Calculated properties

Pd3Si [Pm-3m, cubic], in the Ni3Si lattice / DFT-PBEsol / bulk modulus 763 GPa
krypton [P63/mmc, hexagonal] / MACE-MPA-0+D3(BJ) (machine-learned potential) / bulk modulus 3 GPa; vs measured: Kr (fcc, Fm-3m): bulk modulus = 3.5 GPa (low temperature)